First-principles data

formula & case & functional & F$_{restoring}$ on GeF at t = 15.83 fs [eV/Å] & F$_{restoring}$ on GeF at t = 33.5 fs [eV/Å] & F$_{restoring}$ on GeF at t = 53.11 fs [eV/Å] & F$_{restoring}$ on GeF at t = 76 fs [eV/Å] & F$_{restoring}$ on GeF at t = 105.42 fs [eV/Å] & F$_{restoring}$ on GeF at t = 134.84 fs [eV/Å] \\
\hline
initially bare Ge(100), with buckled dimers (p(2×2)), then modified (added F: 3.1 per nm²) & recoil ejection of GeF from the surface, kick along the outward normal to the group GeF as a whole, which has 3 Ge-Ge bonds to the surface and whose Ge lies 1.67 Å below the highest atom, 1.28 nm² cell at 0 K, one trajectory after a recoil of 5.666 eV & r2SCAN molecular dynamics & 2.59 & 3.20 & 1.25 & 1.00 & 0.91 & 0.77 \\